SnO2 (space group P42/mnm) with 2.08% of the Sn atoms replaced by Bi (5.7×10²⁰ cm⁻³), periodic dopants in the neutral charge state, lattice vectors of the r2SCAN-relaxed undoped host, spin-orbit effects omitted; DFT-r2SCAN (remark: not checked against measurements; its carriers are neither clearly free nor bound); calculated mean energy of the majority-spin Bi s level in the gap (above the valence band edge): 1.38 eV; calculated bottom of the majority-spin Bi s level in the gap (above the valence band edge): 1.34 eV; calculated top of the majority-spin Bi s level in the gap (above the valence band edge): 1.41 eV; filling of the majority-spin Bi s level in the gap: 96 %; share on Bi of the majority-spin Bi s level in the gap: 30 %
(10-14)-oriented FeCl2 surface, reaction FeH* + Cl* → Fe vacancy + FeHCl(g) at a top Fe atom (originally bonded to 5 Cl), cell area 1.50 nm²; r2SCAN+rVV10 (remark: not checked against measurements; a structure isn't fully relaxed; includes a rearrangement of the surface; the vacancy's form may be peculiar to r2SCAN+rVV10); desorption energy of the volatile etch product: 2.46 eV
gas-phase dissociation AlCl(SMe) → Al(SMe) + Cl; B2GP-PLYP-D3(BJ)//ωB97X-D3(BJ) (remark: not checked against measurements); energy required to break the bond at T = 0 K: 3.34 eV
surface reaction CH3C_ads → CH2C_ads + H_ads on single-crystal Mo(321); RPBE//rev-vdW-DF2; intrinsic activation energy of the surface step, from the adsorbed reactant: 0.29 eV
non-crystalline Si3N4 with 4.3 surface NH2 and 4.3 surface NH per square nanometer, dicarbonyl(cyclopentadienyl)(ethyl)ruthenium adsorbed on a full inhibitor layer of acetylacetone (enol) (bound by Hacac + NH2* → C5H7O2* + NH3; 3.4 per nm²), supercell area of 1.16 nm²; transition-state theory on optB88-vdW//r2SCAN+rVV10 (remark: not checked against measurements; one patch of a glass that a learned potential made; the slab has a lower form; with estimated vibrations); Arrhenius activation energy Ea,des for desorption of the intact molecule, T = 250 °C: 0.72 eV; log10 of the rate coefficient for molecular desorption in s⁻¹ at 150 °C: 9.4; log10 of the rate coefficient for molecular desorption in s⁻¹ at 250 °C: 11.0; log10 of the rate coefficient for molecular desorption in s⁻¹ at 350 °C: 12.1
free-standing (100) slab of nonpolar orthorhombic (Pbcn) HfO2 with 6 cation layers, indexed using lattice parameters 4.9, 5.7 and 5.2 Å, applied biaxial strain of +3%, nothing adsorbed; r2SCAN+rVV10 (remark: the same calculation in HSE06 missed its lab check; the k-mesh can miss a band edge); mean bulk-based ionization potential (IP) of the top and bottom surfaces: 8.09 eV
amorphous InGaZnO4 with 6.9 OH/nm², reaction O-H* + O-SiH(NMe2)2* → (O)2SiH(NMe2)* + HNMe2 (later ligand exchange; following O-H* + SiH(NMe2)3 → O-SiH(NMe2)2* + HNMe2; the grafted Si is bonded to one O of the surface), surface supercell of 1.16 nm²; transition-state theory on RPBE//r2SCAN+rVV10 (remark: r2SCAN+rVV10 missed its lab check on barriers; may be largely strain; one patch of a glass that a learned potential made); log k (base 10, s⁻¹), 100 °C: -5.3; log k (base 10, s⁻¹), 200 °C: -1.4; log k (base 10, s⁻¹), 300 °C: 1.1; log k (base 10, s⁻¹), 400 °C: 2.9
Σ = 33 (225) symmetric tilt boundary about the [1-10] axis in fcc Ag; DFT-r2SCAN (remark: not checked against measurements; a lower structure may exist; the work of separation may be too high; may not be converged; may depend on the cell's size); interfacial work of separation: 1.77 J/m²
elementary step *RuOF4 + *SiH3 → *RuOF3 + *SiH3F on the Ru(0001) surface; harmonic transition-state theory on r2SCAN+rVV10//rev-vdW-DF2 (remark: the same calculation in rev-vdW-DF2 missed its lab check on barriers; only an estimate, as no saddle converged; a reactant or product has no intact minimum); log10 of the forward reaction rate per site in s⁻¹ at unit coverages and 200 °C: 5.7; log10 of the forward reaction rate per site in s⁻¹ at unit coverages and 300 °C: 7.0; log10 of the forward reaction rate per site in s⁻¹ at unit coverages and 400 °C: 7.9
gaseous (N,N'-diisopropylacetamidinato)copper dimer ([Cu(iPr-amd)]2), Cu atom (bonded to 2 N; one of 2 alike), isolated gas-phase molecule; PBEsol ΔSCF on r2SCAN+rVV10 geometries (remark: its lab check passed, but lacked some of these elements; less sure for a transition metal in a compound); core-level Cu 2p3/2 binding-energy shift (relative to Cu bonded to 2 O and 2 C in gaseous Cu(hfac)(vtms)): -2.14 eV
splitting of a free SiO2 molecule into neutral SiO and O fragments; r2SCAN-D4//ωB97X-D3(BJ) (remark: not checked against measurements); energy required to break the bond at T = 0 K: 4.58 eV
sapphire (Al2O3), Cl–H complex (Cl_O–H_i), most stable configuration of each charge state; DFT-HSE06 (remark: not checked against measurements); charge-state +2 relaxation volume, Fermi level pinned to the valence band edge: 16.7 Å³; relaxation volume at charge +2, Fermi level at the bottom of the conduction band: 33.1 Å³; biaxial strain coefficient of the formation energy ((001) plane, tensile strain positive) in charge state +2, Fermi energy at the valence-band maximum: -168 meV/%; dE_f/dε for uniaxial stress ∥ [100] (ε > 0 in tension, q = +2, EF = E_VBM, min. over orientations): -99 meV/%; max ∂E_form/∂ε for [100] uniaxial stress, tension positive, maximum taken over orientations, charge state q = +2, εF = VBM: -37 meV/%
clean GaAs(001)-β2(2×4), reaction H2O(g) → OH* + H* (dissociative adsorption) at the two atoms of one dimer (bare As and bare As), upper dimer, 2.55 nm² supercell; r2SCAN+rVV10; product-state bond length of the newly formed O–As bond: 1.94 Å; product-state bond length of the newly formed H–As bond: 1.51 Å
free pair of neutral krypton and niobium atoms, for the lowest state found, signed by the polarity of the niobium end; scalar-relativistic r2SCAN; dipole moment function μ(R) at R = 2.2 Å: -1.42 D; dipole moment function μ(R) at R = 2.4 Å: -1.61 D; dipole moment function μ(R) at R = 2.6 Å: -1.66 D; dipole moment function μ(R) at R = 2.8 Å: -1.58 D
H-covered AlN(10-10) at a coverage of 8.6 H atoms/nm², starting from the clean surface, removal of one surface atom as NH3(g), cell area 0.93 nm²; HSE06//r2SCAN+rVV10 (remark: not checked against measurements; an upper bound); E_rem, lowest value among the sites found, any ligands sourced from the surface: 5.71 eV
free pair of neutral chlorine and palladium atoms, lowest-energy electronic solution found, vs. two non-interacting atoms; scalar-relativistic Hartree-Fock (remark: not checked against measurements); two-body interaction energy at 1.2 Å separation: 43.71 eV; two-body interaction energy at 1.3 Å separation: 28.22 eV; two-body interaction energy at 1.4 Å separation: 17.97 eV; two-body interaction energy at 1.5 Å separation: 11.09 eV; two-body interaction energy at 1.6 Å separation: 6.396 eV; two-body interaction energy at 1.8 Å separation: 0.934 eV